First-principles data

Si-I, Se-vacancy complex (V_{Si}–Se_{Si}), charge 0, spin 1, about C3v symmetry, nucleus: Si with 3 Si at 2.35 to 2.37 Å, with the most spin, mean of 3 alike by r²SCAN on HSE06 geometries (remark: the ground state is unsure) => spin-up minus spin-down electron count in the atom's Voronoi cell 0.372 electrons